DFT results

PBE0@PBE gives 4H-SiC a theoretical min. direct gap of 5.076 eV. In experiments on SiC (3C, F-43m), the smallest direct gap is 5.8 eV (X5v-X1c critical point transition, assigned with band calculation, reflectivity). HSE06@PBE gives the (010) facet of Mg3Zn3SSe5 (Cm) (18.5 Å film) a theoretical min. direct gap of 2.883 eV. GLLB-SC gives Ge-III a theoretical min. direct gap of 0.491 eV. HSEsol gives rocksalt PbTe a theoretical min. direct gap of 1.025 eV. In the lab, it shows a smallest direct gap of 0.32 eV (rocksalt, 300 K).